DFT results

normal Si-O bond near the interface of a-HfO2 on a-SiO2 (1.3 Å into the amorphous SiO2 from interface 1, total charge 0, reaction: Si-O + H2 → Si-H + H-O) was studied in RPBE (remark: one path at one site in one model; not checked against measurements), where its E_IS relative to neutral site + H2(g) equals 0.30 eV and its apparent activation energy relative to the separated neutral site and gas-phase H2 equals 4.16 eV.
an O vacancy near the interface between amorphous Al2O3 and bixbyite In2O3(001), Al2O3 on top (0.0 Å into the amorphous Al2O3 from interface 2, total charge 0, reaction: the O vacancy + H2 → 2 H on its cations) was studied in RPBE (remark: one path at one site in one model; not checked against measurements), where its E_IS relative to neutral site + H2(g) equals 1.75 eV, its apparent activation energy relative to the separated neutral site and gas-phase H2 equals 2.08 eV and its energy of the reaction-path end point relative to the neutral site and H2 at infinite separation equals 1.43 eV.